When TiGeO4 (I-4m2, #119) is calculated with SG4, the average volume per atom is 11.0 Å³/atom.